Simulation summary

According to r²SCAN+rVV10, the ligand transfer F* + Hhfac → hfac* + HF, which hands hfac to a top La atom (originally bonded to 9 F) on (0001)-oriented LaF3 surface (cell area 1.33 nm²) has a length of the newly formed O-La bond in the product of 2.48 Å.